DFT results

compound  space group  system  theory  remark  result
Ag1 Au2 Cu2 Sn1  P-4m2  -  DFT (LDA)  -  calculated band gap 0.0 eV
F6 Ge4 S1  R3  -  r2SCAN+D3(BJ)  -  ΔEf -1.8 eV per atom
Ag1 Au1 Ba1 Mg2  I4mm  -  HISS+SOC  -  N(E) within ~0.2 eV of EF 0.430 states/eV per atom
gallium monoxide  Immm  +4.5% biaxial strain in the (001) plane, other dimensions held  DFT-PBEsol  -  avg. NN distance rNN 1.972 angstrom; shortest bond length from O to its first coordination sphere 1.972 angstrom; distance from O to its farthest first-shell neighbor 2.183 angstrom
Ag2 Ge1 S3 Te1 Zn1  Cm  on the lattice of Ag2ZnSnS3Te  MACE-MPA-0+D3(BJ) (machine-learned potential)  without LO-TO splitting  highest Γ-point phonon frequency 308 cm-1
Ge1 Si2 Zr1  I4/mmm  -  MS-PBEl  -  N(E) within ~0.2 eV of EF 0.512 states/eV per atom; average Fermi velocity 5.654 10⁵ m/s
MnFePtGa  F-43m  on the lattice of MnFeNiGa  MACE-MPA-0 (machine-learned potential)  without LO-TO splitting  highest Γ-point phonon frequency 273 cm-1
Br3 Cd1 Cl3 Rb1 Sb1  P1  +1.6% uniaxial strain along [100], other dimensions held  DFT-PBEsol  without LO-TO splitting  highest Γ-point phonon frequency 222 cm-1
LiN3  R-3m  -  DFT-r2SCAN  -  V/N 11 A^3/atom
Al1 As4 B1 In2  Amm2  at 3 GPa  DFT-r2SCAN  -  cell parameter a 3.931 angstrom; cell length b 7.879 angstrom; unit-cell parameter c 11.43 angstrom; density ρ 5.320 g/cm3; avg. NN distance rNN 2.305 angstrom; shortest bond length from B to its first coordination sphere 2.125 angstrom
MgLu2HfO6  R-3  -  optB86b-vdW  doubtful: it includes the strain energy of another functional's geometry  ΔEf -3.5 eV per atom
lanthanum disulfide  Pma2  -  DFT-HSE06  -  calculated band gap 1.1 eV
Cd4 Mg2 Se5 Te1  P3m1  -  HISS  -  V/N 29 A^3/atom
Pb6 S1 Se4  C2  -  DFT-PBEsol  -  calculated band gap 0.0 eV
Al3 As3 In1 P1  Pmm2  at 8 GPa  evGW@r2SCAN  -  calculated Eg^dir 2.115 eV
Al4 As4 In1 Sb1  Imm2  -  TM  -  V/N 25 A^3/atom